DFT results

GaGd3O6 [Cmc2_1, no. 36] by r2SCAN (remark: the magnetic order is undecided) → total magnetic moment per atom 0.00 μ_B/atom